{"formula": "FePt₂Ag", "sg": "R-3m", "xc": "DFT (r2SCAN)", "average atomic basin volume of iron from Bader analysis [Å3]": 10.6, "average atomic basin volume of platinum from Bader analysis [Å3]": 17.3, "average atomic basin volume of silver from Bader analysis [Å3]": 15.1}